Calculated properties

[r2SCAN+rVV10] otherwise H-covered Si(001)-2×1 with rebonded SB steps, reaction NH3(g) → NH2* + H* (dissociative adsorption) at two neighbouring rebonded atoms at a step's foot (bare Si and bare Si), 4.73 nm² cell: R(N-Si) in the transition-state geometry, new bond = 1.85 angstrom, R(H-Si) in the transition-state geometry, new bond = 1.86 angstrom, TS bond length of the N–H bond that is cleaved = 1.38 angstrom, lower bound on the imaginary mode frequency at the first-order saddle point = 1273 1/cm
[r2SCAN+rVV10] Si0.5Ge0.5(100)-(2×1) with its dimer atoms each bearing one Cl, etch step (*Si)SiCl3 → *SiCl + SiCl2(g) (SiCl2 leaving; once the site has reacted with 2 Cl2), surface area of 1.22 nm² per cell (remark: not checked against measurements; includes the strain of a crowded layer; one random arrangement of the alloy): reaction energy to separated products at the most favorable site found = 0.78 eV, reaction energy with the products still adsorbed = 0.64 eV
[HSE06 ΔSCF on r2SCAN+rVV10 geometries] low-cristobalite SiO2 (101) facet terminated by single silanols at 4.9/nm², C atom (in C8H19N2OW; bonded to 3 H and C; one of 6 alike) of the adsorbed product of the step O-W(NtBu)2(NMe2)* + H2O → O-W(NtBu)2(OH)* + HNMe2 (earlier: W(NtBu)2(NMe2)2 binds at O-H and loses NMe2 as HNMe2), surface coverage 0.61 nm⁻² (remark: not checked against measurements; the product may have lower forms): core-level C 1s binding-energy shift (relative to C bonded to 3 H and C in gaseous W(NtBu)2(NMe2)2) = 0.08 eV
[ωB97M-V//ωB97X-D3(BJ)] ScI2(OH)⁻(g) → ScI(OH)(g) + I⁻(g) (remark: not checked against measurements): energy change on dissociation at 0 K = 2.35 eV
[scalar-relativistic r2SCAN] O–Si pair (neutral atoms, isolated), lowest-lying electronic state obtained: gap from the lowest to the next electron configuration found with the atoms 0.1 Å apart = 0.03 eV, gap from the lowest to the next electron configuration found with the atoms 0.125 Å apart = 0.88 eV, gap from the lowest to the next electron configuration found with the atoms 0.8 Å apart = 0.20 eV
[ωB97M-V/C-PCM//B3LYP-D4] aqueous Ga-P scission with H3PO4 as the etching species (GaCl2(H2O)-PH2 cluster for GaP), plus 3 explicit H2O, etchant conc. 1 M, route beginning with attachment of the incoming group to the metal (remark: this method missed its lab check; the metal has fewer neighbors than in many solids, so may react far more easily than its film; the metal may hold too few waters; ωB97M-V's barriers on metals are below measured ones): overall free-energy barrier ΔG‡ (25 °C, largest climb from the reactants or any earlier minimum) = 54.1 kJ mol⁻¹, log₁₀(k_TST/s⁻¹) per bond (25 °C, [etchant] = 1 M) = 3.3
[r2SCAN+rVV10//rev-vdW-DF2] *N(CH3)2 + *O → *CH3NCH2 + *OH on Ru(0001) (remark: not checked against measurements): reaction energy with each species adsorbed separately = 0.44 eV
[transition-state theory on r2SCAN+rVV10] clean copper (111) surface, reaction C6H13S* + H2O → HexSH + OH* at a full inhibitor layer of hexanethiol (bound by HexSH → C6H13S* + ½ H2; 6.1 per nm²), 1.48 nm² periodic slab, gas held at 10 Pa (remark: this method missed its lab check on layers' densities and losses; a higher saddle may lie on the way): log10 of the net rate per site in s⁻¹ at 150 °C, for this reaction in the absence of competing ones = -13.5, log10 of the net rate per site in s⁻¹ at 250 °C, for this reaction in the absence of competing ones = -10.6, log10 of the net rate per site in s⁻¹ at 350 °C, for this reaction in the absence of competing ones = -8.8, log10 of the net rate per site in s⁻¹ at 450 °C, for this reaction in the absence of competing ones = -7.4
[rev-vdW-DF2] CNH2* dissociation into NH2* and C* on the Al-terminated Al3Ti(110) surface (remark: not checked against measurements): reaction energy with each species adsorbed separately = -0.58 eV
[r2SCAN+rVV10] bare TiN(100), tricarbonyl(trimethylenemethane)ruthenium adsorbed on a full inhibitor layer of acetylacetone (enol) (bound by Hacac → C5H7O2* + ½ H2; 3.4 per nm²), 1.78 nm² cell (remark: its electronic state is in doubt): shortest H···H distance between the molecule and an inhibitor = 2.29 angstrom, precursor Ru height above the top non-hydrogen atom of the undisturbed layer = 3.6 angstrom, Q_Bader(adsorbate) = -0.02 e
[a collision-limit estimate on PBE0-D3(BJ)] gas-phase reaction Al(acnac)3 → Al(acnac)2 + acnac, acnac: 4-methylamino-3-penten-2-onato (remark: not checked against measurements): log10 k∞ (s⁻¹), upper bound, 200 °C = -18.6, log10 k∞ (s⁻¹), upper bound, 300 °C = -11.4, log10 k∞ (s⁻¹), upper bound, 400 °C = -6.4
[HSE06 ΔSCF on r2SCAN geometries] a-In–Ga–Zn–O with cation ratio In:Ga:Zn = 2:2:1, O atom (neighbours Ga at 1.82 Å (which has 4 O), Zn at 2.04 Å (5 O), In at 2.20 Å (6 O)), pristine structure from quench run 1 (remark: not checked against measurements; a learned potential made the glass): core-electron binding energy shift ΔCEBE of O 1s from the O mean in the defect-free film = 0.23 eV
[a collision-limit estimate on PBE0-D3(BJ)] the gas-phase reaction GeCl3(SH) → GeCl3 + SH (remark: not checked against measurements): log10 k∞ (s⁻¹), upper bound, 200 °C = -15.4, log10 k∞ (s⁻¹), upper bound, 300 °C = -9.6, log10 k∞ (s⁻¹), upper bound, 400 °C = -5.6
[r2SCAN meta-GGA] a-Ga-Zn-O (cation ratio Ga:Zn = 1:2), O atom (bonded to 1 Ga and 2 Zn at 1.84 to 1.92 Å), pristine structure from quench run 1 (remark: such values missed their lab check; a learned potential made the glass): ¹⁷O quadrupolar coupling constant C_Q = 3.68 MHz, electric field gradient asymmetry parameter = 0.72
[RPBE//r2SCAN+rVV10] Rh(100) surface carrying 13.9 adsorbed oxygen atoms per nm², with no termination before adsorption, surface area of 1.15 nm² per cell (remark: a rebuilt layer, which a real surface needn't reach; r2SCAN+rVV10 missed its lab check on level shifts): surface work function = 6.24 eV, work function change upon surface modification = 1.32 eV
[r2SCAN meta-GGA] a-In–Ga–Zn–O with cation ratio In:Ga:Zn = 10:1:1, O atom (bonded to 3 In and 1 Zn; 3.16 Å from the defect) at an O vacancy (charge +2; the missing O was bonded to 3 In; nearest metals In at 2.1 Å, In at 2.3 Å, In at 2.5 Å, In at 2.9 Å and In at 3.4 Å) (remark: such values missed their lab check; a learned potential made the glass): ¹⁷O quadrupolar coupling constant C_Q = -2.62 MHz, electric field gradient asymmetry parameter = 0.31
[rev-vdW-DF2] β-Si3N4(0001) with 6.0 NH2 and 6.0 NH per nm², band of the rock of CH3 bonded to N (mixed with the antisymmetric N-C stretch of CH3 bonded to N; the 2nd highest in wavenumber of 3 such; 10 modes per cell) at the reacting site after the step N-H* + Hf(NMe2)4 → N-Hf(NMe2)3* + HNMe2, 1.5 nm² cell (remark: not checked against measurements; the product may have lower forms): out-of-plane IR intensity per cell = 9.2 km/mol
[r2SCAN+rVV10] HfO2, tetragonal, S.G. P42/nmc, cation sites 6.25% Al and 6.25% Nb, εxx = εyy = 0% referred to the polar phase's (001) plane, this phase's own lowest-energy orientation, one SQS realization, Hf28Al2Nb2O64 (remark: the tetragonal cell is distorted, and is tetragonal only on average): crystallographic density = 9.835 g/cm³, effective frequency of the polar lattice vibrations = 271 1/cm
[transition-state theory on r2SCAN+rVV10] clean tungsten (110) surface, reaction [C2H3O2]* + HfCp(OMe)3 → OMe* + [C2H3O2]Hf(C5H5)(OMe)2* (HfCp(OMe)3 = (cyclopentadienyl)trimethoxohafnium) at a full inhibitor layer of acetic acid (bound by AcOH → C2H3O2* + ½ H2; 7.4 per nm²), less one molecule per cell,, 1.48 nm² periodic slab, gas held at 10 Pa (remark: not checked against measurements; from a constrained structure, not a true saddle; with estimated vibrations): log10(A / s⁻¹) for the reaction from the adsorbed state at 250 °C = 7.1, lg(k/s⁻¹) for the reaction starting from the adsorbed state, 250 °C = -35.9
[PBE0-D3(BJ)//ωB97X-D3(BJ)] the gas-phase dissociative ionization e⁻ + AlH2(SiMe3) → AlH(SiMe3)⁺ + H + 2 e⁻ (remark: not checked against measurements): reaction threshold energy from thermochemistry at 0 K = 9.35 eV
[transition-state theory on r2SCAN-D4//PBE0-D3(BJ)] gas-phase reaction InCl2(NiPr2) → InHCl2 + iPrN=CMe2 (remark: not checked against measurements): log10 k_uni (s⁻¹) in the high-pressure limit at 200 °C = -1.2, log10 k_uni (s⁻¹) in the high-pressure limit at 300 °C = 1.3, log10 k_uni (s⁻¹) in the high-pressure limit at 400 °C = 3.1
[RPBE] HfO2 (space group No. 14), baddeleyite structure, a < b < c, β = 100°, (110)[00-1] shear, all other stress components relaxed: τ_true(γ = 8.3%) = 4.82 GPa, τ_true(γ = 8.8%) = 4.63 GPa, τ_true(γ = 9.2%) = 4.28 GPa, τ_true(γ = 9.6%) = 3.73 GPa, τ_true(γ = 10.5%) = 2.62 GPa
[HSE06-D3(BJ)//r2SCAN+rVV10] OH-terminated amorphous Ta2O5 (4.7 OH nm⁻²), MoCl5 adsorbed on a full inhibitor layer of bis(dimethylamino)dimethylsilane (bound by SiMe2(NMe2)2 + H* → SiC4H12N* + C2H7N; 3.1 per nm²), less one molecule per cell,, A = 1.27 nm² per cell (remark: not checked against measurements; one patch of a glass that a learned potential made; the adsorbed precursor is ionized, so this holds only at about one per cell; the slab has a lower form): adsorption energy for molecular (undissociated) adsorption, negative if favourable = -0.95 eV
[r2SCAN+rVV10 on rev-vdW-DF2 geometries] bare Ag(111) substrate, ordered monolayer of the thiol C6H6S (R-SH → RS* + ½ H2, R = phenyl), 3.47 molecules/nm², 1 per cell (remark: not checked against measurements; without the metal adatoms that real thiolates bind): average reaction energy per adsorbate (uncoated surface and gas as reference, negative = favourable) = -1.19 eV
[RPBE on rescaled r2SCAN geometries] NbAl3 (space group No. 139), bound O–vacancy pair, with the vacancy on the Nb site,, oxygen absorbed from gaseous O2 at a site bordered by 4 Al, counting the cost of creating the vacancy by moving one Nb to its elemental phase (remark: not checked against measurements): solution energy without ZPE correction = -0.56 eV, solution energy including r2SCAN zero-point energy = -0.55 eV
[r2SCAN meta-GGA] HfSiO4 (space group I41/amd), P on Si's site next to interstitial H, in its lowest form at each charge (remark: not checked against measurements): (0/2−) level relative to the valence band maximum = 5.14 eV, dε(0/-2)/dP, referenced to the VBM = 22 meV/GPa, pressure derivative of the (0/-2) level depth below the conduction-band minimum = 2 meV/GPa
[B2GP-PLYP-D3(BJ)//ωB97X-D3(BJ)] gas-phase dissociative electron attachment e⁻ + AlMe(NEt2) → AlMe + NEt2⁻ (remark: not checked against measurements): reaction threshold energy from thermochemistry at 0 K = 1.73 eV
[r2SCAN+rVV10] gaseous butane, C atom (bonded to 3 H and C; one of 2 alike), free molecule: length of the C–H bond = 1.09 angstrom, C–C bond length = 1.52 angstrom
[LC-ωPBE-D3(BJ)/SMD//B3LYP-D4 with no outer waters and a literature proton hydration energy] the aqueous equilibrium [NbOF(OH)3(H2O)]⁻ ⇌ [NbOF(OH)4]²⁻ + H⁺ (remark: the same calculation in ωB97M-V/SMD missed its lab check; the method's mean absolute error on like measurements is 4.1 log units): −log Ka at 25 °C = 16.2
[RPBE//rev-vdW-DF2] CH adlayer on the Al-terminated Al3Ta (110) facet, in-plane cell area 1.4 nm² (remark: not checked against measurements; the surface itself rearranges): mean formation energy per adsorbate at 8.6 per nm², against CH4(g) and H2(g) = 2.10 eV, mean formation energy per adsorbate at 9.3 per nm², against CH4(g) and H2(g) = 2.11 eV, mean formation energy per adsorbate at 10.0 per nm², against CH4(g) and H2(g) = 2.15 eV
[rev-vdW-DF2//r2SCAN+rVV10] H-terminated InP(001)-(2×2), reaction InCl(g) → InCl* (adsorption of a growth species), one H on each dimer, 1.39 nm² cell (remark: not checked against measurements): adsorption energy (negative if bound) = -0.94 eV
[ωB97M-V/C-PCM//B3LYP-D4] the aqueous cleavage of the Si-N bond of SiH-NH at a corner of the cage Si4(NH)6, whose other corners bear H (a cluster model of silicon nitride) by HF2⁻, 3 further explicit waters, etchant at 1 mol/L, an alternative to the lowest path found, associative path (remark: this method missed its lab check; ωB97M-V's Si-N barriers are far below those from measured etch rates): overall free-energy barrier ΔG‡ (25 °C, largest climb from the reactants or any earlier minimum) = 62.4 kJ mol⁻¹